DFT results

[r²SCAN] amorphous In-Ga oxide (In:Ga = 1:1), In atom (bonded to 5 O; to 6 O without the defect; 2.53 Å from the defect) at an O vacancy (charge +2; the missing O was bonded to 1 In and 2 Ga; nearest metals Ga at 1.8 Å, Ga at 2.3 Å, In at 2.5 Å, In at 3.1 Å and In at 3.4 Å) (remark: such values missed their lab check, which had only other elements; a learned potential made the glass): ¹¹⁵In quadrupolar coupling constant C_Q = 94 MHz, EFG tensor asymmetry = 0.81
[HSE06 on r2SCAN geometries] amorphous oxide with a metal composition of In:Ga:Zn = 2:1:2, In atom (bonded to 6 O at 2.12 to 2.31 Å), defect-free, quenched sample 6 (remark: such values missed their lab check, which had only other elements; a learned potential made the glass): ¹¹⁵In quadrupolar coupling constant C_Q = -103 MHz
[LAK on r2SCAN geometries] amorphous indium zinc oxide with an atomic In:Zn ratio of 5:1, In atom (bonded to 6 O; to 5 O without the defect; 3.12 Å from the defect) at interstitial H (charge -1; as a hydroxyl; nearest metals Zn at 2.4 Å, Zn at 2.4 Å, Zn at 2.5 Å, In at 2.5 Å and In at 3.1 Å) (remark: such values missed their lab check, which had only other elements; a learned potential made the glass; metals trap two of the electrons, and in HSE06 such forms are almost never as stable as charge +1; includes a lasting rearrangement of the glass): ¹¹⁵In quadrupolar coupling constant C_Q = -275 MHz
[HSE06 on r2SCAN geometries] amorphous oxide with a metal composition of In:Ga:Zn = 3:2:1, In atom (bonded to 5 O; 3.85 Å from the defect) at interstitial H (charge -1; as H on metal; nearest metals Zn at 1.8 Å, In at 1.8 Å, In at 2.7 Å, Zn at 3.3 Å and Zn at 3.3 Å) (remark: such values missed their lab check, which had only other elements; a learned potential made the glass; usually not the lowest form at this charge): ¹¹⁵In quadrupolar coupling constant C_Q = 250 MHz